NaMn(CO3)2 (space group P-1) by r²SCAN+U → formation energy -1.81 eV/atom
Sc2CoGeSi (space group C2/m) by DFT-r2SCAN → formation energy -0.83 eV/atom
LaCu2Al3 (space group Cmcm) by DFT-r2SCAN → formation energy -0.44 eV/atom
Sr2In12Ga (space group P4/nbm) by DFT-r2SCAN → formation energy -0.27 eV/atom
LaPS (space group Pnma) by DFT-r2SCAN → formation energy -1.84 eV/atom
PrAuSn (space group P6_3/mmc) by DFT-r2SCAN → formation energy -0.88 eV/atom
YRuPtSi2 (space group I-4m2) by DFT-r2SCAN → formation energy -1.09 eV/atom
Sr2Pt3Al4Ge (space group P-4m2) by DFT-r2SCAN → formation energy -0.90 eV/atom